Calculated properties

| compound | space group | system | method | ionization energy [eV] |
|---|---|---|---|---|
| Al2WO6 | P42/mnm | (101) surface, ending in O over Al, O, O and W, from the bulk band edges | r2SCAN | 6.97 |
| Na₂Li₂B₂O₅ | Cmcm | (001) face, outermost layer a half-occupied layer of NaO, subsurface B, from the bulk band edges | HSE06 | 5.64 |
| Ce₃AlVS₇ | P6₃ | (101̄0) face, outermost layer S, subsurface S and Ce, from the bulk band edges | r2SCAN | 4.71 |
| monoclinic CuF₂ | - | (100) face, outermost layer F, subsurface Cu, from the bulk band edges | r2SCAN | 7.20 |
| AgNb₂PS₁₀ | C2/c | (100) face, outermost layer S, subsurface 2 S, from the bulk band edges | r2SCAN+rVV10 | 5.39 |
| CaZnOS | P63mc | (11-20) surface, ending in CaZnOS over CaZnOS, from the bulk band edges | r2SCAN | 5.26 |
| ScNbIr₂Sb₂ | Pmn2₁ | (100) face, outermost layer ScNbIr₂Sb₂, subsurface ScNbIr₂Sb₂, from the bulk band edges | HSE06 | 4.28 |
| SbSe₂ | C2/m | (111) face, outermost layer Se, subsurface Se and Sb, from the bulk band edges | r2SCAN+rVV10 | 5.39 |